Simulation summary

According to r2SCAN, Ag_Si at the (011) twin boundary of MnP-type NiSi (one segregated atom for every 0.66 nm² of boundary) (remark: not checked against measurements) has a segregation energy from a substitutional site in bulk NiSi (negative if bound) (most stable site) of 0.07 eV.